formula; symmetry; case; functional; result
(11-20) Sc2TeSe surface; #166; 13.8 Å thick; r²SCAN; surface energy γ 0.81 J m-2
Cd2Zn2S3Se; #38; indium-for-zinc substitution, 1 out of 8; r²SCAN; substitution energy 1.42 eV
(100) AcZnPO surface; #129; 10.2 Å thick; HISS; VBM depth below vacuum 4.30 eV
SmCoGe; Pnma; -; MACE-MPA-0 (machine-learned potential); min. optical phonon freq. at Γ (imag. as negative) 87.64 cm^-1
La2YNi2B2N3; I4/mmm; O substituting for N (next to 1 B), 1 in 15; r²SCAN; "lattice parameter a 3.646 angstrom; lattice parameter c 20.11 angstrom; average nearest-neighbor distance at the doped site 1.518 angstrom; ΔV/V (per-atom volumes) 0.076 %"
Nb3In; #223; zinc-for-niobium substitution, 1 out of 24; r²SCAN; "lattice parameter a 5.300 angstrom; average distance from the impurity site to the 14 nearest atoms 3.101 angstrom; ΔV/V (per-atom volumes) -0.344 %"
Hf6PtIn2; #189; -; HSE; density of states within about 0.4 eV of the Fermi energy 0.645 states/eV per atom
AgAl4; C2/m; Si substituting for Al, 1 in 24; MS0; density of states within about 0.4 eV of the Fermi energy 0.359 states/eV per atom